First-principles data

5-cation-layer free-standing R3 HfO₂(111) slab, indexed on a 5.1 × 5.1 × 5.1 Å cell, with 2 × (O replaced by NH) on each face per 44 Å² cell, faces named by its polarization as cut / r²SCAN+rVV10 (remark: not checked against measurements; the film left that phase as it relaxed, and what it became depends on the search; sensitive to the arrangement of H) / difference in vacuum energy level, positively poled face minus negatively poled face: 0.00 eV
α-quartz SiO₂, sulfur–vacancy complex (S_{O}–V_{Si}), charge -1, spin 1/2, about C1 symmetry, nucleus: Si with 4 O at 1.58 to 1.65 Å, 3.23 Å from the atom with the most spin / DD-PBE0 on HSE06 geometries (remark: this charge is never the stable one) / Voronoi atomic spin population ρ: 0.008 electrons